Computed values

1. Ni₂Al₃ in P3̄m1, no. 164, O bound to the Al vacancy, lowest in energy of the symmetry-distinct Al sites: PBEsol on rescaled r²SCAN geometries (remark: not checked against measurements; includes the vacancy's move to another kind of site) log10 of the vacancies per host atom needed to trap half of the O (100 °C) -11.5, log10 of the vacancies per host atom needed to trap half of the O (400 °C) -6.5, log10 of the vacancies per host atom needed to trap half of the O (800 °C) -4.2
2. TiB2 in P6/mmm, O trapped at a vacancy of Ti: PBEsol on rescaled r²SCAN geometries (remark: not checked against measurements) log10 of the vacancies per host atom needed to trap half of the O (100 °C) -30.2, log10 of the vacancies per host atom needed to trap half of the O (400 °C) -17.3, log10 of the vacancies per host atom needed to trap half of the O (800 °C) -11.3
3. NiAl in Pm3̄m, no. 221, O bound to the Al vacancy: r²SCAN (remark: not checked against measurements; the lone vacancy reconstructs, with one Ni atom moved from its own site to a site of Al) log10 of the vacancies per host atom needed to trap half of the O (100 °C) -20.5, log10 of the vacancies per host atom needed to trap half of the O (400 °C) -11.0, log10 of the vacancies per host atom needed to trap half of the O (800 °C) -6.6
4. AuAl2 in Fm-3m, O trapped at a vacancy of Au: r²SCAN+rVV10 on rescaled r²SCAN geometries (remark: not checked against measurements) log10 of the vacancies per host atom needed to trap half of the O (100 °C) -28.0, log10 of the vacancies per host atom needed to trap half of the O (400 °C) -15.7, log10 of the vacancies per host atom needed to trap half of the O (800 °C) -10.0
5. Os in P6₃/mmc, no. 194, bound vacancy–oxygen pair: r²SCAN (remark: not checked against measurements) log10 of the vacancies per host atom needed to trap half of the O (100 °C) -48.3, log10 of the vacancies per host atom needed to trap half of the O (400 °C) -26.9, log10 of the vacancies per host atom needed to trap half of the O (800 °C) -17.0